{"formula": "bond-switch-generated a-SiO₂ of normal density", "case": "one H2 molecule, at one cell's bottleneck, centred 2.37 Å from the nearest atom of the undisturbed glass, closest contact H to O 2.23 Å", "xc": "transition-state theory on r2SCAN+rVV10", "remark": "this method missed its lab check on average over such films; the glass is a bond-switching model; what the saddle joins is unconfirmed; uncertain by an order of magnitude or more; this model of silica is too open, and so too permeable", "base-10 logarithm of the gas permeability of that cell in mol/(m·s·Pa) at 25 °C in the dilute limit": -16.7, "base-10 logarithm of the gas permeability of that cell in mol/(m·s·Pa) at 200 °C in the dilute limit": -15.3, "base-10 logarithm of the gas permeability of that cell in mol/(m·s·Pa) at 400 °C in the dilute limit": -14.6, "base-10 logarithm of the gas permeability of that cell in mol/(m·s·Pa) at 900 °C in the dilute limit": -13.7}
{"formula": "non-crystalline silicon oxycarbide containing 9 atom % C but no H (simulation cell Si₄₂C₁₀O₆₄)", "case": "one triplet O2 molecule", "xc": "transition-state theory on r2SCAN on r2SCAN+rVV10 geometries", "remark": "not checked against measurements; the glass is a bond-switching model; the search can miss sites where the gas takes an electron or reacts; uncertain by an order of magnitude or more; a real film may be far more permeable; in some cells the barrier is only a lower bound for its path", "dilute-gas permeability at 25 °C (log10 of the value in mol/(m s Pa), median of 5 cells)": -25.0, "dilute-gas permeability at 200 °C (log10 of the value in mol/(m s Pa), median of 5 cells)": -21.3, "dilute-gas permeability at 400 °C (log10 of the value in mol/(m s Pa), median of 5 cells)": -19.4, "dilute-gas permeability at 900 °C (log10 of the value in mol/(m s Pa), median of 5 cells)": -17.3}
{"formula": "organosilicate glass (SiCOH) with two methyl groups to three Si (modelled as Si27C18O45H54)", "case": "one HF molecule", "xc": "transition-state theory on PBE0-D3(BJ) on r2SCAN+rVV10 geometries", "remark": "not checked against measurements; the glass is a bond-switching model; uncertain by an order of magnitude or more; a real film may be far more permeable; in some cells what the saddle joins is unconfirmed, or a lower path may be missing, or the top is approximate, as no saddle converged, or the gas only turns or shifts at the saddle, or one of the path's saddles is unconfirmed, so the barrier may be too low", "dilute-gas permeability at 200 °C (log10 of the value in mol/(m s Pa), median of 5 cells)": -12.1, "dilute-gas permeability at 400 °C (log10 of the value in mol/(m s Pa), median of 5 cells)": -12.3}
{"formula": "bridged organosilica glass (SiCOH) with 25% CH₂ and 75% O bridges (simulated as Si₃₂C₁₆O₄₈H₃₂)", "case": "one triplet O2 molecule, at one cell's bottleneck, in a ring of 8 Si, 2 C and 6 O atoms, centred 1.67 Å from the nearest atom of the undisturbed glass, closest contact O to H 2.32 Å", "xc": "transition-state theory on r2SCAN+rVV10", "remark": "not checked against measurements; the glass is a bond-switching model; the search can miss sites where the gas takes an electron or reacts; uncertain by an order of magnitude or more; a real film may be far more permeable", "base-10 logarithm of the gas permeability of that cell in mol/(m·s·Pa) at 25 °C in the dilute limit": -21.6, "base-10 logarithm of the gas permeability of that cell in mol/(m·s·Pa) at 200 °C in the dilute limit": -19.0, "base-10 logarithm of the gas permeability of that cell in mol/(m·s·Pa) at 400 °C in the dilute limit": -17.6}
{"formula": "borophosphosilicate glass (Si₂₈B₆P₄O₇₅, B:P:Si = 3:2:14)", "case": "one HCl molecule, at one cell's bottleneck, centred 1.49 Å from the nearest atom of the undisturbed glass, closest contact H to O 1.97 Å", "xc": "transition-state theory on r2SCAN+rVV10", "remark": "not checked against measurements; the glass is a bond-switching model; may hold only below about 10^4 Pa; for the intact gas, which may also react with the glass; the gas reacts beyond the saddle; uncertain by an order of magnitude or more; a real film may be far more permeable", "base-10 logarithm of the gas permeability of that cell in mol/(m·s·Pa) at 25 °C in the dilute limit": -45.9}
{"formula": "HfSiO₄ in non-crystalline form", "case": "one Ar atom", "xc": "transition-state theory on r2SCAN+rVV10", "remark": "not checked against measurements; a learned potential made the glass; uncertain by an order of magnitude or more; a real film may be far more permeable; in some cells the top is approximate, as no saddle converged", "dilute-gas permeability at 25 °C (log10 of the value in mol/(m s Pa), median of 5 cells)": -48.8, "dilute-gas permeability at 200 °C (log10 of the value in mol/(m s Pa), median of 5 cells)": -36.0, "dilute-gas permeability at 400 °C (log10 of the value in mol/(m s Pa), median of 5 cells)": -29.5, "dilute-gas permeability at 900 °C (log10 of the value in mol/(m s Pa), median of 5 cells)": -22.9}
{"formula": "amorphous SiOCN with 11 at.% H (Si₄₀O₄₀N₁₈C₁₀H₁₄ model)", "case": "one Kr atom", "xc": "transition-state theory on rev-vdW-DF2 on r2SCAN+rVV10 geometries", "remark": "not checked against measurements; the glass is a bond-switching model; may hold only below about 10^4 Pa; uncertain by an order of magnitude or more; a real film may be far more permeable", "dilute-gas permeability at 25 °C (log10 of the value in mol/(m s Pa), median of 5 cells)": -42.6}
{"formula": "organosilicate glass (SiCOH) with CH3/Si = 1/3 (Si₃₀C₁₀O₅₅H₃₀ model)", "case": "one H2 molecule", "xc": "transition-state theory on r2SCAN on r2SCAN+rVV10 geometries", "remark": "not checked against measurements; the glass is a bond-switching model; uncertain by an order of magnitude or more; a real film may be far more permeable; in some cells the gas only turns or shifts at the saddle, or the top is approximate, as no saddle converged", "dilute-gas permeability at 25 °C (log10 of the value in mol/(m s Pa), median of 5 cells)": -17.4, "dilute-gas permeability at 200 °C (log10 of the value in mol/(m s Pa), median of 5 cells)": -15.5, "dilute-gas permeability at 400 °C (log10 of the value in mol/(m s Pa), median of 5 cells)": -14.6}
{"formula": "hydrogenated amorphous silicon carbonitride (SiCN:H) with 39% H (modelled as Si36N22C28H54)", "case": "one H2O molecule", "xc": "transition-state theory on r2SCAN+rVV10", "remark": "not checked against measurements; the glass is a bond-switching model; may hold only below about 10^3 Pa; for the intact gas, which may also react with the glass; uncertain by an order of magnitude or more; a real film may be far more permeable", "dilute-gas permeability at 25 °C (log10 of the value in mol/(m s Pa), median of 5 cells)": -15.9}
{"formula": "phosphosilicate glass (PSG) with P:Si = 1:8 (Si₃₂P₄O₇₄ model)", "case": "one HCl molecule", "xc": "transition-state theory on r2SCAN on r2SCAN+rVV10 geometries", "remark": "not checked against measurements; the glass is a bond-switching model; for the intact gas, which may also react with the glass; uncertain by an order of magnitude or more; a real film may be far more permeable; in some cells a lower path may be missing", "dilute-gas permeability at 200 °C (log10 of the value in mol/(m s Pa), median of 5 cells)": -30.4, "dilute-gas permeability at 400 °C (log10 of the value in mol/(m s Pa), median of 5 cells)": -25.7, "dilute-gas permeability at 900 °C (log10 of the value in mol/(m s Pa), median of 5 cells)": -21.0}
{"formula": "AlN in non-crystalline form", "case": "one H2 molecule, at one cell's bottleneck, in a ring of 3 Al and 3 N atoms, centred 1.63 Å from the nearest atom of the undisturbed glass, closest contact H to N 1.67 Å", "xc": "transition-state theory on r2SCAN+rVV10", "remark": "not checked against measurements; a learned potential made the glass; for the intact gas, which may also react with the glass; uncertain by an order of magnitude or more; a real film may be far more permeable", "base-10 logarithm of the gas permeability of that cell in mol/(m·s·Pa) at 25 °C in the dilute limit": -100.3, "base-10 logarithm of the gas permeability of that cell in mol/(m·s·Pa) at 200 °C in the dilute limit": -68.3, "base-10 logarithm of the gas permeability of that cell in mol/(m·s·Pa) at 400 °C in the dilute limit": -52.2}
{"formula": "Si₂₂C₂₂O₃₃H₆₆ model of organosilicate glass (SiCOH) with a methyl-to-silicon ratio of 1", "case": "one Ne atom, at one cell's bottleneck, centred 1.57 Å from the nearest atom of the undisturbed glass, closest contact Ne to H 2.44 Å", "xc": "transition-state theory on r2SCAN+rVV10", "remark": "not checked against measurements; the glass is a bond-switching model; what the saddle joins is unconfirmed; the barrier is only a lower bound for its path; one of the path's saddles is unconfirmed, so the barrier may be too low; uncertain by an order of magnitude or more; a real film may be far more permeable", "base-10 logarithm of the gas permeability of that cell in mol/(m·s·Pa) at 25 °C in the dilute limit": -15.7, "base-10 logarithm of the gas permeability of that cell in mol/(m·s·Pa) at 200 °C in the dilute limit": -14.8, "base-10 logarithm of the gas permeability of that cell in mol/(m·s·Pa) at 400 °C in the dilute limit": -14.3}
{"formula": "SiN:H (amorphous, H content 20 at.%, model Si₄₄N₆₂H₂₆)", "case": "one H2O molecule, at one cell's bottleneck, in a ring of 9 Si and 9 N atoms, centred 1.7 Å from the nearest atom of the undisturbed glass, closest contact H to H 1.36 Å", "xc": "transition-state theory on r2SCAN+rVV10", "remark": "not checked against measurements; the glass is a bond-switching model; may hold only below about 10^1 Pa; for the intact gas, which may also react with the glass; uncertain by an order of magnitude or more; a real film may be far more permeable", "base-10 logarithm of the gas permeability of that cell in mol/(m·s·Pa) at 25 °C in the dilute limit": -21.5}
{"formula": "a-SiC:H (42 at.% H, Si₄₀C₄₄H₆₀)", "case": "one Ne atom", "xc": "transition-state theory on r2SCAN+rVV10", "remark": "not checked against measurements; the glass is a bond-switching model; uncertain by an order of magnitude or more; a real film may be far more permeable", "dilute-gas permeability at 25 °C (log10 of the value in mol/(m s Pa), median of 5 cells)": -28.8, "dilute-gas permeability at 200 °C (log10 of the value in mol/(m s Pa), median of 5 cells)": -23.3, "dilute-gas permeability at 400 °C (log10 of the value in mol/(m s Pa), median of 5 cells)": -20.4}
{"formula": "Ta₂O₅ in non-crystalline form", "case": "one H2O molecule, at one cell's bottleneck, in a ring of 6 Ta and 6 O atoms, centred 0.98 Å from the nearest atom of the undisturbed glass, closest contact H to O 1.75 Å", "xc": "transition-state theory on r2SCAN+rVV10", "remark": "not checked against measurements; a learned potential made the glass; bonds of the glass change; may hold only below about 10^-4 Pa; for the intact gas, which may also react with the glass; a lower path may be missing; the top is approximate, as no saddle converged; uncertain by an order of magnitude or more; a real film may be far more permeable", "base-10 logarithm of the gas permeability of that cell in mol/(m·s·Pa) at 25 °C in the dilute limit": -26.6}
{"formula": "non-crystalline SiCN hydrogenated to 21 at.% H (cell formula Si₄₆N₃₂C₂₆H₂₈)", "case": "one HCl molecule", "xc": "transition-state theory on r2SCAN+rVV10", "remark": "not checked against measurements; the glass is a bond-switching model; for the intact gas, which may also react with the glass; may be too low, as a cell with no path isn't counted; uncertain by an order of magnitude or more; a real film may be far more permeable", "log10 of the permeability in mol/(m s Pa) (dilute gas, 200 °C, median from one cell)": -24.6, "log10 of the permeability in mol/(m s Pa) (dilute gas, 400 °C, median from one cell)": -21.7}